Calculations on triclinic PdPtS2Se2 (space group P-1) with r2SCAN meta-GGA (remark: doubtful: it includes the strain energy of another functional's geometry) yield an energy of mixing from PdSeS and PtSeS in the P21/c structure of -0.798 meV/atom.
With DFT (PBEsol), we obtain for triclinic Pd3PtS4Se4 (space group P-1) an energy of mixing from PdSeS and PtSeS in the P21/c structure of 0.321 meV/atom.